DFT results

| crystal | space group | theory | calculated band gap including spin-orbit coupling [eV] |
|---|---|---|---|
| Ti2FePt | P4/mmm | r2SCAN | 0.00 |